According to PBEsol ΔSCF on r2SCAN+rVV10 geometries, a surface Ru atom (bonded to 9 Ru, and to N of the adsorbate; 1.2 Å below the adsorbate-free surface's top heavy atom) beside intact adsorbed (3-aminopropyl)triethoxysilane on O-precovered Ru(0001) (0.25 ML, hcp sites, 2×2) (coverage 0.57 per nm²) (remark: its lab check passed, but had no case like this) has a core-level Ru 3d5/2 binding energy (from the Fermi level, calibrated to one measured line) of 279.73 eV and a core-level Ru 3d5/2 binding-energy shift (relative to the substrate's own line) of -0.26 eV.